Calculated properties

formula, symmetry, case, experiment, method, electron work function [eV]
CoFe, -, "(110) film, thickness ≈ 10 Å, Al substituted for the outermost Fe", -, DFT-r2SCAN, 4.72
Ti2Mo2CN, Imm2, "(100) surface, 8.4 Å film", -, DFT-PBEsol, 3.84
beta-Sn3N4, P63/m, "(0001) surface, 5.2 Å film", -, PBE+D3(BJ), 5.52
ordered Hf0.25Zr0.75 (0001) surface, P6_3/mmc, t_film = 7.6 Å, -, DFT-PBE, 3.68
PdCo2Si6 (10-10) surface, P-3m1, t_film = 6.5 Å, -, optB86b-vdW, 5.09
tellurium (0001) surface, P3_121, t_film = 11.9 Å, "Te (P3121): work function 4.7 eV (polycrystal, preferred literature value)", DFT-r2SCAN, 5.65
CuSn4 (110) surface, Ccce, t_film = 5.6 Å, -, DFT-r2SCAN, 4.45
anatase iridium(IV) oxide (001) surface, -, t_film = 4.8 Å, -, DFT-PBEsol, 5.06